Calculated properties

PBEsol on HSE06 geometries run on cubic diamond (C), substitutional Sc impurity (Sc_C), charge 0, spin 1/2, about Cs symmetry, nucleus: C with 4 C at 1.52 to 1.55 Å, 2.25 Å from the atom with the most spin, mean of 2 alike finished: ¹³C isotropic hyperfine parameter a_iso = 18.4 MHz, b(¹³C) (where A∥ = a + 2b) = 2.61 MHz, net spin within the atom's Voronoi cell = 0.021 electrons
optB86b-vdW on r2SCAN geometries run on TaB2 (space group P6/mmm), Au_i diffusion (remark: not checked against measurements) finished: migration energy in the (001) plane = 3.89 eV, upper-bound activation energy for migration in three dimensions = 5.11 eV, solution energy at the highest saddle point, relative to bulk Au = 12.57 eV, energy of the true interstitial relative to the lowest-energy configuration, in which it occupies a host site = 4.98 eV, migration barrier for purely interstitial diffusion, without occupying a host lattice site = 0.13 eV
HSE run on monoclinic Ga2O3, Hf-Zn pair (Hf_Ga–Zn_Ga), charge +1, spin 1/2, on the Ga site with 4 O at a mean 1.84 Å and the Ga site with 6 O at a mean 2.00 Å, about C1 symmetry, nucleus: O with 2 Ga at 1.90 to 2.02 Å and 1 Zn at 1.98 Å, with the most spin finished: PAW-sphere p spin population of the atom = 0.577 electrons
ωB97X-D3(BJ) run on protonolysis reaction W(NH2)3F3(g) + NH3(g) → W(NH2)4F2(g) + HF(g) finished: internuclear separation of the reacting W–F bond in the first reactant = 1.90 Å, MBO of the reacting W–F bond in reactant 1 = 0.92, net charge on the W atom in reactant 1 by Hirshfeld partitioning = 0.80 e, reacting H-N bond distance in reactant 2 = 1.01 Å, Mayer bond order of the second reactant's reacting hydrogen–nitrogen bond = 1.00
r2SCAN on r2SCAN+rVV10 geometries run on hydroxyl-covered monoclinic HfO2(-111) with OH densities of 2.3 nm⁻² (terminal) and 2.3 nm⁻² (bridging), N atom (in C4H12N2Zr; bonded to 2 C and Zr) of the adsorbed product of the step O-H* + O-Zr(NMe2)3* → (O)2Zr(NMe2)2* + HNMe2 (earlier: Zr(NMe2)4 binds at O-H and loses NMe2 as HNMe2), coverage 0.76 × 10¹⁴ cm⁻² (remark: the product may have lower forms) finished: ground-state partial charge on N from Bader analysis = -1.31 e, q_Bader(N) with the core hole (hole charge included) = -1.20 e, adsorbate Bader electron gain in the core-hole state (overstates charge transfer) = 0.23
r²SCAN run on RuO2 (space group P4_2/mnm), V_O–B complex, B–O coordination 4, incl. vacancy creation, chemical potentials from α-rhombohedral B and elemental O (remark: not checked against measurements; run without spin, though r2SCAN would give the crystal moments) finished: dissolution energy neglecting zero-point vibrations = 1.79 eV
r2SCAN ΔSCF on r2SCAN+rVV10 geometries run on NH/TiN(111) (1 ML, bulk-continuation N sites), C atom (in C2H6In; bonded to 3 H and In; one of 2 alike) of the adsorbed product of the step N-H* + InMe3 → N-InMe2* + CH4, coverage 1.08 × 10¹⁴ cm⁻² (remark: its lab check passed, but had no case like this; an idealized termination; the product may have lower forms; the hole is probably overscreened in this small cell) finished: C 1s binding energy (referenced to the Fermi level, calibrated to one measured line) = 284.62 eV
RPBE//rev-vdW-DF2 run on Al(CH3)2Cl adsorbed on Al/Ir-terminated IrAl(110) precovered with 7.8 Cl per nm², 1.02 nm² cell (remark: the same calculation in rev-vdW-DF2 missed its lab check on clean surfaces; the surface itself rearranges; the layer rearranges into a higher form than its reference, and a lower one may exist; an adsorbed state may be short-lived; it may split as it lands) finished: adsorption energy, with more negative values meaning stronger binding = 2.80 eV, weakening of adsorption relative to the clean surface (positive if weaker) = 3.67 eV
BEEF-vdW on rev-vdW-DF2 geometries run on pristine m-ZrO2(001), ordered monolayer of the phosphonic acid C4H11O3P (R-PO(OH)2 → RPO3H* + H*, R = butyl, H* on a surface anion), surface density 2.48 molecules per nm², 2 in each cell (remark: this kind of calculation missed its lab check; such changes were mostly too negative; the surface may rebuild to a lower form; protons moved, so the layer isn't quite the equation's product; includes a rearrangement of the surface) finished: vacuum level shift ΔE_vac on coating, excluding band bending = -1.64 eV
PBE0-D3(BJ)//ωB97X-D3(BJ) run on protonolysis reaction SiH2Cl2(g) + CH3SH(g) → SiH2ClSCH3(g) + HCl(g) (remark: the same calculation in ωB97M-V missed its lab check on activation energies; part of the path wasn't followed, so the barrier may be higher) finished: activation enthalpy at 298 K relative to the separated reactants on the singlet surface = 75.2 kJ/mol
r2SCAN-D4/SMD//B3LYP-D4 run on H3PO4-mediated Si–O bond scission in the SiO2 model cluster SiF3-OSi(OH)3 in water, 6 additional explicit water molecules, 1 M etchant, associative mechanism (remark: this method missed its lab check; the change with temperature is unreliable; a lower path may exist) finished: common logarithm of the transition-state theory (TST) rate per bond per second in 1 molar etchant at 80 °C = 6.0, common logarithm of the transition-state theory (TST) rate per bond per second in 1 molar etchant at 160 °C = 5.1
HSE run on amorphous Al2O3 on (-201) β-Ga2O3, Ga atom (bonded to 3 O at 1.88 to 2.08 Å and 1 Ga at 2.61 Å; 1.5 Å from the defect's centre; 0.7 Å into the β-Ga2O3 from the interface) at an O vacancy (charge 0; 0.8 Å into the β-Ga2O3 from the interface) in a stack (remark: one small model of the interface; the glass has partly ordered) finished: ground-state IAO charge of Ga = 0.69 e
CCSD(T)//ωB97X-D3(BJ) run on gas-phase silylation reaction PtCl2(CO)2 + Si2Cl6 → Pt(SiCl3)Cl(CO)2 + SiCl4 (remark: not checked against measurements) finished: H(products) − H(reactants) at 298 K = -126.1 kJ/mol
HSE run on 4H-SiC, complex formed by a B dopant on a C site and a vanadium dopant on a Si site, ground-state configuration in each charge state (remark: not checked against measurements) finished: (0/-1) level relative to the valence band maximum = 2.07 eV, pressure coefficient of the energy separation from the VBM up to the (0/-1) level = 15 meV/GPa, pressure derivative of the (0/-1) level depth below the conduction-band minimum = -12 meV/GPa
r2SCAN on HSE06 geometries run on GaN, Be-Zn pair (Be_Ga–Zn_Ga), charge -1, spin 1/2, about C1 symmetry, nucleus: Ga with 4 N at 1.94 to 1.97 Å, 3.45 Å from the atom with the most spin (remark: the isotropic part lacks core polarization; in a test radical the isotropic part was over 25% off the all-electron value) finished: Fermi contact term for ⁶⁹Ga = -20.4 MHz, b(⁶⁹Ga) (axial hf term, A∥ = a + 2b) = 0.57 MHz
PBEsol ΔSCF on HSE06 geometries run on heterostructure of Al2O3 on 4H-SiC with (0001) substrate orientation, Al atom (bonded to 3 O at 1.83 to 1.84 Å and 1 Al at 2.74 Å; 1.6 Å from the defect's centre; 4.3 Å into the amorphous Al2O3 from the interface at the Si face (0001) of 4H-SiC) at an O vacancy (charge 0; 2.9 Å into the amorphous Al2O3 from the interface at the Si face (0001) of 4H-SiC) in a stack (remark: atoms' shifts narrowly missed their lab check; one small model of the interface; the frozen core made Al's shifts 12% off in test molecules) finished: Al 2p core-level shift relative to the same atom in the defect-free structure = -0.92 eV, initial-state term of ΔEB(Al 2p) relative to the same atom in the defect-free model = -0.31 eV, final-state term of ΔEB(Al 2p) relative to the same atom in the defect-free model = -0.61 eV